Computed values

- Ba2YAlO5 [P21/c, monoclinic], at 600 K: r²SCAN heat-carrier mean free path (median) 8.9 nm, median speed of heat-carrying phonons 2.6 km s⁻¹, median lifetime of heat-carrying phonons 3.6 ps
- Cd2P3Cl [C2/c, monoclinic], at 600 K: r²SCAN heat-carrier mean free path (median) 15 nm, median speed of heat-carrying phonons 2.0 km s⁻¹, median lifetime of heat-carrying phonons 6.7 ps
- CaZn3O4 [Cm, monoclinic], at 300 K: r²SCAN heat-carrier mean free path (median) 25 nm, median speed of heat-carrying phonons 2.5 km s⁻¹, median lifetime of heat-carrying phonons 9.4 ps
- HgIn4As4Se [R3m, rhombohedral], at 300 K: r²SCAN+rVV10 heat-carrier mean free path (median) 26 nm, median speed of heat-carrying phonons 1.6 km s⁻¹, median lifetime of heat-carrying phonons 16 ps
- magnesium aluminate [P3m1, trigonal], at 300 K: r²SCAN heat-carrier mean free path (median) 99 nm, median speed of heat-carrying phonons 5.9 km s⁻¹, median lifetime of heat-carrying phonons 15 ps
- BaSrMgSe3 [Pnma, orthorhombic], at 600 K: r²SCAN+rVV10 heat-carrier mean free path (median) 8.8 nm, median speed of heat-carrying phonons 1.9 km s⁻¹, median lifetime of heat-carrying phonons 4.4 ps
- chalcopyrite ZnGeAs2 [I-42d], at 600 K: r²SCAN heat-carrier mean free path (median) 96 nm, median speed of heat-carrying phonons 2.6 km s⁻¹, median lifetime of heat-carrying phonons 31 ps
- Ca3Mn2Si3O12 [I41/a, tetragonal], at 600 K: r²SCAN+U heat-carrier mean free path (median) 7.3 nm, median speed of heat-carrying phonons 4.0 km s⁻¹, median lifetime of heat-carrying phonons 1.5 ps